DFT results

We ran PET-MAD-S 1.6 (machine-learned potential) on barium disulfide in C2/c and found that its formation energy from the elements is -1.73 eV atom⁻¹.
We ran BLYP on the (010) surface of HfZrO4 in Pc (5.0 Å film) and found that its calculated bandgap is 3.45 eV.